{"compound": "Ca2CoPtN", "space_group": "P4/mmm, #123", "method": "r2SCAN", "E_f [eV atom⁻¹]": -0.7}
{"compound": "Sc4PtPd2Zn", "space_group": "R-3m, #166", "method": "LDA", "remark": "doubtful: it includes the strain energy of another functional's geometry", "E_f [eV atom⁻¹]": -0.9}
{"compound": "TiPd2CoSi4", "space_group": "Pm", "method": "PBEsol", "E_f [eV atom⁻¹]": -0.6}
{"compound": "Ge2Si3C7", "space_group": "Amm2", "method": "optPBE-vdW", "E_f [eV atom⁻¹]": 0.9}
{"compound": "VCoCd2", "space_group": "P4/mmm, #123", "method": "PBEsol", "E_f [eV atom⁻¹]": 0.4}
{"compound": "Zr3PdNi3Bi4", "space_group": "Pm, #6", "method": "PBEsol", "E_f [eV atom⁻¹]": -0.4}
{"compound": "Y4InGaN2", "space_group": "P-6m2", "method": "MACE-MPA-0 (machine-learned potential)", "E_f [eV atom⁻¹]": -1.1}
{"compound": "Pt2TaS6", "space_group": "C2/m", "method": "r2SCAN+rVV10", "remark": "doubtful: it includes the strain energy of another functional's geometry", "E_f [eV atom⁻¹]": -0.7}
{"compound": "Ti3CoNi2Si3", "space_group": "P3m1, #156", "method": "MACE-MPA-0 (machine-learned potential)", "E_f [eV atom⁻¹]": -0.3}
{"compound": "ScNiNO", "space_group": "Pmmm, #47", "method": "r2SCAN-L", "remark": "doubtful: it includes the strain energy of another functional's geometry", "E_f [eV atom⁻¹]": -1.6}
{"compound": "Pb5Ge6C", "space_group": "Pm, #6", "method": "r2SCAN", "E_f [eV atom⁻¹]": 0.4}
{"compound": "CsTlVF2Br4", "space_group": "I-4m2, #119", "method": "HSE06", "E_f [eV atom⁻¹]": -1.9}
{"compound": "TiNiCo2", "space_group": "P4/mmm, #123", "method": "SevenNet-l3i5 (machine-learned potential)", "remark": "doubtful: it relaxed to a cell whose proportions differ from the given one's by over 8%", "E_f [eV atom⁻¹]": -0.4}
{"compound": "Ag4Ru5", "space_group": "I4/mmm, #139", "method": "LDA", "remark": "doubtful: it includes the strain energy of another functional's geometry", "E_f [eV atom⁻¹]": 0.2}
{"compound": "Sn4PbSiN2", "space_group": "P2/m, #10", "method": "rev-vdW-DF2", "remark": "doubtful: it includes the strain energy of another functional's geometry", "E_f [eV atom⁻¹]": 0.3}
{"compound": "Cd6Se5Te", "space_group": "P-3m1, #164", "method": "HSE06", "remark": "doubtful: it includes the strain energy of another functional's geometry", "E_f [eV atom⁻¹]": -0.6}
{"compound": "TaW6Cu", "space_group": "P4/mmm, #123", "method": "HSE06", "E_f [eV atom⁻¹]": 0.2}
{"compound": "AgAlSTe", "space_group": "P1, #1", "system": "58% unlike-species pairs, P1 ordering", "method": "SevenNet-l3i5 (machine-learned potential)", "E_f [eV atom⁻¹]": -0.5}
{"compound": "HfSi4C3Ge2", "space_group": "Imm2, #44", "method": "PET-OMAD-S (machine-learned potential)", "remark": "doubtful: it includes the strain energy of another functional's geometry", "E_f [eV atom⁻¹]": 0.1}
{"compound": "Ga2B2N3Sb", "space_group": "R3m", "method": "rev-vdW-DF2", "E_f [eV atom⁻¹]": -0.3}
{"compound": "Li7Cu", "space_group": "Cmmm, #65", "method": "MS2", "remark": "doubtful: it includes the strain energy of another functional's geometry", "E_f [eV atom⁻¹]": 0.0}
{"compound": "Mn2In", "space_group": "Cmcm, #63", "method": "PBEsol", "remark": "not the ground state", "E_f [eV atom⁻¹]": 0.4}
{"compound": "V5MoFe4", "space_group": "P4/mmm, #123", "method": "PBEsol", "E_f [eV atom⁻¹]": -0.1}
{"compound": "Fe3GeN", "space_group": "Cmcm", "method": "r2SCAN", "remark": "doubtful: it includes the strain energy of another functional's geometry", "E_f [eV atom⁻¹]": 0.1}